DFT results

- Pd3Ag [Pm-3m]: MN12-SX computed band gap 0.0 eV
- ScPd2ZnGa2 [P-3m1]: DFT (r2SCAN) density of states within about 0.2 eV of the Fermi level 0.478 states/eV per atom
- Fe3GaSi2 [P6/mmm]: BEEF-vdW density of states within about 0.4 eV of the Fermi level 0.521 states/eV per atom, largest spin moment on one atom 1.608 μB
- Li7TaO6 [R3, rhombohedral], ε_biax = -2.25% in the (11-20) plane, all other strains zero: DFT (r2SCAN) energy relative to the unstrained cell 7.619 meV/atom, mean in-plane stress, positive in tension -6.227 GPa
- AuPdSn [Pmn21, orthorhombic], fixed AuInSn cell: DFT (LDA) density of states within about 0.4 eV of the Fermi level 0.519 states/eV per atom
- Al3AsSb2 [I-4m2, tetragonal], -2.4% (001) biaxial strain: DFT (r2SCAN) volume 27 Å³/atom
- ZnLi2SiS4 [Pmn21, orthorhombic]: DFT (PBEsol) (remark: without LO-TO splitting) highest zone-center phonon frequency 536 cm-1
- ordered Cs0.5K0.5Cl0.5I0.5 [R3m, rhombohedral]: DFT (PBEsol) mean electronic relative permittivity 2.753, long-wavelength refractive index (mean over directions) 1.659, birefringence (extraordinary less ordinary index) 0.000
- Si2S3O [C2]: HSE12s computed band gap 4.6 eV
- CdTa2O6 [C2/m]: DFT (PBEsol) mean electron effective mass 0.90 m_e
- TiIr2In [Fm-3m]: DFT (LDA) formation energy -0.5 eV/atom
- ordered In0.5Ga0.5As0.5P0.5 [P-4m2, tetragonal], +0.75% uniaxial deformation along [001]: HISS (remark: without LO-TO splitting) highest zone-center phonon frequency 367 cm-1
- ordered Ga2Te1.5S0.5Se [Cm, monoclinic]: hybrid DFT (HSE06) density 4.381 g/cm³, mean distance to the nearest neighbour 2.438 Å, lattice constant a 13.41 Å, lattice constant b 7.420 Å, lattice constant c 7.381 Å, β of the conventional cell 118.5 °
- MoGaN2 [P3m1, trigonal]: hybrid DFT (HSE06) (remark: doubtful: it includes the strain energy of another functional's geometry) formation energy -0.1 eV/atom
- ZrPt2S5Se [P3m1]: HSE06+D3(BJ) bulk modulus 57 GPa
- ordered Cd0.2Zn0.8O [R3m, rhombohedral], +3% (0001) biaxial strain: DD-r²SCANH computed band gap 2.3 eV
- BaSrPBr [R3m, rhombohedral]: DSH computed smallest direct gap 2.821 eV
- Sc4Pt3 [R-3m]: hybrid DFT (HSE06) density of states within about 0.2 eV of the Fermi level 0.305 states/eV per atom
- Zr2AuAl2 [P4/mbm]: PET-OMat-S (machine-learned potential) shear modulus (Hill average) 77.34 GPa, Young's modulus (Hill average) 188.0 GPa, elastic constant C11 201.8 GPa, elastic constant C12 77.20 GPa, elastic constant C13 66.94 GPa, elastic constant C33 170.4 GPa
- Nb2CoIr [P4/mmm, tetragonal]: HSE12s volume 15 Å³/atom
- Ba3OS2 [P-3m1]: hybrid DFT (HSE06) lattice constant a 4.302 Å, lattice constant c 10.66 Å, density 4.781 g/cm³, mean distance to the nearest neighbour 3.017 Å, shortest distance from S to its first shell of neighbours 3.143 Å, longest distance from S to its first shell of neighbours 3.144 Å
- Zn2F3I [Cm, monoclinic]: r²SCAN+rVV10 mean electron effective mass 0.42 m_e
- TiNi5Sb [P4/mmm]: WC density of states within about 0.2 eV of the Fermi level 0.625 states/eV per atom
- HfSSe [P3m1, trigonal]: HSE12s computed band gap 1.0 eV